Q: What does DFT-r2SCAN give for InOTi₃ (Pm3̄m)?
A: The bulk modulus K is 138 GPa.

Task: estimate the r2SCAN+U result for BaCu10O6 (P42212).
Answer: bulk modulus K 84 GPa

Q: What does DFT-r2SCAN give for Al₅LiS₈ (P4̄)?
A: The bulk modulus K is 47 GPa.

Q: What does r2SCAN+rVV10 give for delafossite CuO₂Y (R3̄m)?
A: The bulk modulus K is 131 GPa.